Simulation summary

We ran HSE06+SOC on p-type transport in Ba₂H₆Os [Fm3̄m, no. 225] and found that its Seebeck coefficient at 900 K (doping 1e+18 per cm³) is 775 μV/K, its Seebeck coefficient at 900 K (doping 1e+19 per cm³) is 577 μV/K, its Seebeck coefficient at 900 K (doping 1e+20 per cm³) is 379 μV/K and its Seebeck coefficient at 900 K (doping 1e+21 per cm³) is 181 μV/K.